formula  space group  theory  line resistivity at 8 nm linewidth and 300 K (square cross-section) [uOhm cm]
tetragonal Pt₂Si  -  DFT-PBEsol  11.2
NiCuZn  P4mm  DFT-PBEsol  14.4
LiPd₅P  P4/mmm  DFT-PBEsol  22.7
Ba2Ru2AuB2  I4/mmm  DFT-PBEsol  73.3
BaCo₂Ga₉  P6/mmm  DFT-PBEsol  35.8
Sc₄CS₃  R3̄m  DFT-PBEsol  47.3
PaRhGa₂  Cmcm  DFT-PBEsol  51.5
V₃IrB₄  I4̄m2  DFT-PBEsol  48.7